DFT results

With PBE, we obtain for a GaSc2N3(10-10) slab [P-3m1] (8.2 Å thick) an EA of 3.42 eV.
With PBEsol, we obtain for a tungsten-on-niobium substitution (3-fold site) in Ta2NbN3 [P3] (on 1 of 6 sublattice sites) an electronic density of states near the Fermi level (within about 0.4 eV) of 0.155 states/eV per atom.
Calculations on a neutral vacant titanium site in TiIrO4 [Cmmm] (calculated in a cell of 24 atoms) with r2SCAN yield an electronic density of states near the Fermi level (within about 0.4 eV) of 0.506 states/eV per atom.
With MACE-MPA-0 (machine-learned potential), we obtain for the (010) surface of Cd2ZnSTe2 [Imm2] (8.6 Å film) a surface energy σ of 0.19 J m⁻².
With GFN1-xTB (tight binding), we obtain for GeCSi14 [Pm] an incompressibility of 88 GPa.
With PBE+D3(BJ), we obtain for a nanosheet of TiSnSe4 [C2/m] (1-layer slab) a mean nearest-neighbour distance of 2.598 Å, a thickness between the outermost atoms of 3.186 Å, an a-axis lattice constant of 3.592 Å and a unit-cell parameter b of 6.560 Å.
Calculations on FeRu2Co3Ni6 [Cm] with AM05 yield a computed band-gap energy of 0.00 eV.
With HSE03, we obtain for a HfPdSi(001) slab [Pnma] (7.6 Å thick) (remark: doubtful: the step to a band edge, which was taken from another method's bands, may not hold here) a computed band-gap energy of 0.00 eV.